Computed values

Task: estimate the scalar-relativistic ωB97M-V result for an isolated neutral Pd–La atom pair (lowest electronic state found, relative to the separate atoms) (remark: not checked against measurements).
Answer: interaction energy (0.35 Å apart) 9405.6 eV, interaction energy (0.4 Å apart) 6540.1 eV, interaction energy (0.45 Å apart) 4712.9 eV, interaction energy (0.5 Å apart) 3469.9 eV, interaction energy (0.6 Å apart) 1933.1 eV and interaction energy (0.7 Å apart) 1119.3 eV

Task: estimate the PBE0-D3(BJ)//ωB97X-D3(BJ) result for gaseous Ni(OAc)2 (name: bis(acetato)nickel) (remark: not checked against measurements; a ground state's spin is unsure).
Answer: vertical ionization energy 9.82 eV, adiabatic ionization energy 8.81 eV, vertical electron affinity 0.65 eV and adiabatic electron affinity 1.50 eV

Q: What does CCSD(T)//ωB97X-D3(BJ) give for gaseous PCl2(NEtMe) (name: dichloro(ethylmethylamino)phosphine) (remark: not checked against measurements)?
A: The vertical ionization energy is 9.32 eV, the adiabatic electron affinity is 0.77 eV and the anion vertical detachment energy is 3.04 eV.

Q: What does CCSD(T)//PBE0-D3(BJ) give for the gas-phase reaction Ta(NtBu)(NMe2)3 + HF → Ta(NtBu)F(NMe2)2 + HNMe2 (remark: not checked against measurements; the reactants first form a complex; the barrier from the reactants' complex may be much higher)?
A: The activation enthalpy at 298 K (one step, from separated reactants) is -27.8 kJ/mol.